[HISS] HfZrC (space group P3m1), (11-20) surface, 4.9 Å film: vacuum work function = 3.1 eV
[PBEsol] Ir2NbYSb2 (100) surface (space group Pmn2_1), 8.9-Å-thick slab: vacuum work function = 4.0 eV
[BEEF-vdW] In2CuPd3 (110) surface (space group P4/mmm), 9.2-Å-thick slab: vacuum work function = 4.7 eV
[r2SCAN+rVV10] BaCuAlSi2 (space group I-4m2), (100) surface, 4.3 Å film: vacuum work function = 3.1 eV